First-principles data

Calculations on Cu on Y's site in cubic Y2O3 (space group Ia-3) (on the Y site with 6 O neighbours at a mean 2.28 Å, net spin 1 μB at charge +1 and 2 μB at charge 0, in a metastable form at charge +1) with r2SCAN (remark: may be a broken-symmetry spin state) yield a configuration coordinate displacement ΔQ for the +1/0 transition of 1.93 amu^½ Å and a largest shift in atomic position between the relaxed +1 and 0 charge states of 0.16 Å. With transition-state theory on r²SCAN+rVV10, we obtain for a single Ag atom adsorbed on Al(110) (remark: this method missed its lab check on barriers) a hopping rate per path in the second easiest direction at 25 °C of 0.0046 s⁻¹, a hopping rate per path in the second easiest direction at 100 °C of 4.4 s⁻¹, a hopping rate per path in the second easiest direction at 250 °C of 11000 s⁻¹ and a hopping rate per path in the second easiest direction at 400 °C of 840000 s⁻¹. With r2SCAN, we obtain for an O atom (bonded to 4 In; 2.90 Å from the defect) at interstitial H (charge -1; as a hydroxyl; nearest metals In at 2.5 Å, In at 2.6 Å, In at 2.8 Å, In at 2.9 Å and In at 3.0 Å) in amorphous form of In2O3 (remark: not checked against measurements; a learned potential made the glass; it may ionize in a larger cell; metals trap two of the electrons, and in HSE06 such forms are almost never as stable as charge +1; includes a lasting rearrangement of the glass; without the cell's charged background, about 0.2 eV higher per unit of positive charge; with the core hole its sign may differ) an initial-state O 1s core-level shift (CLS) from the mean O binding energy in the defect-free film of 0.14 eV and a ΔEB(O 1s, initial state) with respect to the same site in the defect-free cell of -0.09 eV. Calculations on a 5-atom Ta cluster on α-cristobalite SiO2(101) with 2.4 OSiMe3 and 2.4 OH per nm² (lowest form found, unreacted with the surface) with rev-vdW-DF2 (remark: the same calculation in r2SCAN+rVV10 missed its lab check; may include a change of the surface itself; an atom lies within the surface; rests on an intact structure that is metastable against reacting with the surface; a cluster reacted with the surface in this method; the flat form isn't level) yield an energy per atom above the bulk-metal reference of 3.14 eV, an E_bind per atom, free-atom reference (positive = stable) of 5.12 eV and a dissociation energy into adsorbed 3-atom and 2-atom clusters of 7.03 eV. With r²SCAN+rVV10, we obtain for a loss peak (mostly the bend of OH bonded to Ga and In) in the infrared difference spectrum (after less before, reacting groups only, field normal to the surface, 20 cm-1 line width) of the step O-AlCl2* + H2O → O-AlCl(OH)* + HCl (earlier: AlCl3 monomer binds at O-H and loses Cl as HCl) on OH-terminated amorphous InGaZnO4 (6.9 OH nm⁻²) (1.2 nm² cell) (remark: such values missed their lab check in r2SCAN+rVV10; one small patch, and a learned potential made the glass; noisy force constants; the product may have lower forms) a ν̃_harm of 1089 cm⁻¹. With r²SCAN ΔSCF on HSE06 geometries, we obtain for a Si atom (bonded to 4 O at 1.58 to 1.69 Å; 6.6 Å from the defect's centre; 0.9 Å into the amorphous SiO2 from the interface) at an O vacancy with added H (charge +3; 1.4 Å into the amorphous SiO2 from the interface) in a stack of (100)-oriented orthorhombic Hf0.5Zr0.5O2 on amorphous SiO2 (remark: atoms' shifts narrowly missed their lab check; one small model of the interface; the alloy is an ordered stand-in; includes a wider rearrangement of the stack; atoms move off their sites; the passivant doesn't stay bonded at the defect; the frozen core made Si's shifts 12% too large in test molecules) a Si 2p core-level shift relative to the same atom in the defect-free structure of 0.75 eV. Calculations on MoOF4* → MoOF3* + F* on Mo(110) precovered with 3.6 C2H5/nm² (1.12 nm² cell) with RPBE//rev-vdW-DF2 (remark: the layer rearranges into a higher form than its reference, and a lower one may exist; it may split as it lands; the barrier may be too high, as the path starts above the reactants' lowest state) yield an activation barrier relative to the adsorbed reactant of 0.44 eV. Calculations on a germanium divacancy in zincblende Si0.5Ge0.5 (space group F-43m, No. 216) (an ordered alloy, net spin 0 μB at charge 0 and 1 μB at charge -1) with HSE06 (remark: the same atoms are lower as another defect; the spin is unsure; may be a broken-symmetry spin state; from an extrapolated curve; such barriers missed their lab check, and real ones can be far lower) yield a classical hole trapping barrier from configuration-coordinate potential energy curves, defect charge -1 before capture of 0.20 eV. Calculations on an F atom (bonded to C; F-C 1.35 Å) of intact adsorbed hexafluorobutadiene on amorphous Al2O3 with 7.2 F atoms/nm² (coverage 0.90 per nm²) with r²SCAN ΔSCF on r²SCAN+rVV10 geometries (remark: not checked against measurements; one small patch, and a learned potential made the glass; the surface is metastable, as it has a lower form) yield a F 1s XPS chemical shift with respect to the F atom of gas-phase C4F6 that is bound to C and lies 1.35 Å from its non-hydrogen neighbour of 0.16 eV, an initial-state part of the F 1s shift (relative to F bonded to C in gaseous C4F6, 1.35 Å from its heavy neighbour) of 0.93 eV and a final-state (screening) part of the F 1s shift (relative to F bonded to C in gaseous C4F6, 1.35 Å from its heavy neighbour) of -0.77 eV. Calculations on gaseous Ru(C11H17)(C7H5F6) (C11H17 has SMILES CCc1c(C)c(C)[c-](C)c1C, C7H5F6 has SMILES C=C(C=C([CH2-])C(F)(F)F)C(F)(F)F) (from the crystal with space group P21, 2 formula units per primitive cell) with rev-vdW-DF2 yield a lowest harmonic frequency ω_min of 21 cm⁻¹. Calculations on cleavage through a sheet of P on Si sites in the (001) plane of MoSi2 (molybdenum disilicide) (space group I4/mmm, No. 139) (C11b structure, 2.44 P per nm² or 1 per 4 primitive cells of the plane, neutral cell, cut between atomic planes 1.33 Å apart, with Si outermost on both sides) with r²SCAN+rVV10 on r²SCAN geometries (remark: not checked against measurements) yield a change in the work of rigid separation from the pure host value, per phosphorus atom of -1.09 eV, a maximum traction under rigid separation (estimated at the r2SCAN peak-traction opening) of 35.1 GPa and a relative change in cohesive strength vs. the pure crystal (estimated at the r2SCAN peak-stress separation) of -3.4 %. With ωB97X-D3(BJ), we obtain for the transition structure for formation of SiI2(CH3)2 and AlH(CH3)2 via gas-phase ligand exchange of SiHI2CH3 with Al(CH3)3 (singlet path) an absolute frequency of the imaginary mode of 63 cm⁻¹, a silicon–aluminum interatomic distance for the additional bond joining the reactants of 2.58 Å, a Si–Al Mayer BO (additional inter-reactant bond) of 0.30 and a Hirshfeld charge of the first reactant fragment of -0.16 e. With r²SCAN+rVV10, we obtain for the band of the N-H stretch of weakly hydrogen-bonded NH bonded to two Si (the higher in wavenumber of 2 such; one mode per cell) at the reacting site before the step N-HfCl3* + NH3 → N-HfCl2(NH2)* + HCl (earlier: HfCl4 binds at N-H and loses Cl as HCl) on NH2/NH-terminated β-Si3N4(0001) (6.0 NH2 nm⁻², 6.0 NH nm⁻²) (1.5 nm² cell) (remark: such values missed their lab check in r2SCAN+rVV10) a ν̃_harm of 3493 cm⁻¹ and a harmonic vibrational frequency upon H-to-D isotopic substitution of 2553 cm⁻¹. Calculations on beryllium on a lattice site paired with beryllium on a lattice site in diamond (carbon) (charge 0, spin 1, about C3v symmetry, nucleus: C with 3 C at 1.51 to 1.52 Å and 1 Be at 1.77 Å, with the most spin, mean of 3 alike) with HSE06 yield a principal ¹³C hyperfine coupling constant of smallest magnitude of 26.2 MHz, an intermediate-magnitude principal value of the ¹³C hyperfine tensor of 26.9 MHz, a ¹³C hyperfine tensor eigenvalue with the largest absolute value of 79.4 MHz and a core spin-polarisation contribution to the ¹³C Fermi contact term of -20.0 MHz. Calculations on an ordered monolayer of the thiol C11H25NS (R-SH → RS* + ½ H2, R = 11-aminoundecyl) on adsorbate-free TiN(100) (3.74 molecules per nm², 1 per cell) with optB88-vdW on rev-vdW-DF2 geometries (remark: not checked against measurements) yield a SAM formation energy per molecule vs the unfunctionalized surface and gas-phase precursor (negative if exothermic) of -2.55 eV. Calculations on gaseous YCl2(NCO) (name: dichloro(isocyanato)yttrium) with binary-encounter-Bethe (BEB) theory on G0W0 levels//ωB97X-D3(BJ) (remark: not checked against measurements) yield a peak total electron-impact ionisation cross-section of 15.6 Å² and an electron energy at the peak of the ionisation cross section of 75 eV. Calculations on *CHCHCCH(O)CH2CH2CC + *O → *CCHCCH(O)CH2CH2CC + *OH on Ir(100) with r²SCAN+rVV10//rev-vdW-DF2 (remark: the same calculation in rev-vdW-DF2 missed its lab check) yield an activation energy Ea (reference: reactants adsorbed separately) of 0.85 eV. With r2SCAN, we obtain for As on Ge's site next to B on Ge's site in diamond-cubic Ge (space group Fd-3m) (at the measured lattice, charge 0, C3v symmetry, local vibrational mode: the highest of 2, 2-fold degenerate) a Δω_harm (¹¹B→¹⁰B at defect B) of 24.4 cm⁻¹. With r²SCAN on HSE06 geometries, we obtain for iridium in an interstitial position in monoclinic hafnium oxide (space group P21/c, No. 14) (charge 0, spin 1/2, about C1 symmetry, nucleus: O with 1 Ir at 2.07 Å and 3 Hf at 2.15 to 2.20 Å, 2.07 Å from the atom with the most spin) (remark: this charge is never the stable one; in a test radical the isotropic part was over 25% off the all-electron value) an a_iso(¹⁷O) of -8.47 MHz and a ¹⁷O dipolar hyperfine coupling T (A∥ = a_iso + 2T) of -1.18 MHz. With rev-vdW-DF2, we obtain for Al(N(CH3)2)3 adsorbed on Al/Sc-terminated Al3Sc(111) precovered with 2.0 (MeCp) per nm² (2.03 nm² cell) (remark: the surface itself rearranges) a shortest bond from adsorbate Al to surface Al of 2.67 Å, a d_min(Al–Sc), adsorbate Al to surface Sc of 3.07 Å, a d_min(N–Sc), adsorbate N to surface Sc of 2.44 Å, a d_min(N–Al), adsorbate N to surface Al of 2.09 Å, a maximum Al-N bond length within the adsorbate of 1.95 Å and a maximum C-N bond length within the adsorbate of 1.48 Å. With RPBE//rev-vdW-DF2, we obtain for CH3CH2OH* → CH3CHOH* + H* on Ru(0001) precovered with 4.9 C2H5/nm² (1.02 nm² cell) (remark: the layer has a lower arrangement that the search missed; the barrier may be too high, as the path starts above the reactants' lowest state; the search may have missed a lower arrangement of the layer) an Ea,rev (from separately adsorbed products) of 0.57 eV, an energy of the activated complex relative to the reactant in the gas phase of 1.88 eV and a transition-state energy relative to that on the clean surface, both referenced to the gas phase of 1.08 eV. With r2SCAN, we obtain for titanium replacing zirconium paired with silicon replacing zirconium in m-zirconia (charge 0) (remark: such values missed their lab check, which had only other elements) an initial-state Zr 3d core-level shift ΔEB with respect to the perfect crystal for the atom at 3.2 Å from the defect centre of 0.17 eV and an initial-state Zr 3d core-level shift ΔEB with respect to the perfect crystal for the atom at 4.3 Å from the defect centre of 0.05 eV. With HSE06 ΔSCF on r²SCAN geometries, we obtain for rhodium replacing gallium in GaP (gallium phosphide) (charge +2, atom: P with 1 Rh at 2.27 Å and 3 Ga at 2.42 to 2.43 Å, 2.3 Å from the defect) (remark: such values missed their lab check, which had only other elements; one k-point can split like atoms by about 0.3 eV; less sure, as charge may have moved towards the hole) a P 2p core-level shift relative to the perfect crystal of 1.06 eV. With r2SCAN, we obtain for an O atom (bonded to 3 In and 1 Zn; 3.70 Å from the defect) at interstitial H (charge +1; as a hydroxyl; nearest metals In at 2.5 Å, In at 2.6 Å, Zn at 2.6 Å, In at 2.7 Å and Zn at 2.7 Å) in amorphous In-Ga-Zn oxide (In:Ga:Zn = 5:1:3) (remark: not checked against measurements; a learned potential made the glass; without the cell's charged background, about 0.2 eV higher per unit of positive charge; with the core hole its sign may differ) an initial-state O 1s core-level shift (CLS) from the mean O binding energy in the defect-free film of 0.36 eV and a ΔEB(O 1s, initial state) with respect to the same site in the defect-free cell of 0.33 eV.